According to r²SCAN+D3(BJ), orthorhombic carbon ditelluride (CTe2) [#60] (biaxial ε_∥ = +2.4%, (001) plane) has a volume of 36.1 Å³/atom.

According to PBEsol, cubic O7Sc2Zr2 [#227] has a formation energy of -3.36 eV/atom.

At the PBEsol level, monoclinic CaLa3Pt2Si2 [#8] shows a calculated band gap of 0.00 eV.

At the r2SCAN level, orthorhombic CZGeSe (Cu2ZnGeSe4) [#40] shows a density of 5.534 g/cm³, a mean distance to the nearest neighbour of 2.401 Å, a lattice constant a of 7.928 Å, a lattice constant b of 7.917 Å and a lattice constant c of 11.11 Å. In experiments on Cu2ZnGeSe4 (tetragonal stannite, I-42m), the density is 5.54 g/cm³ (calculated from X-ray cell).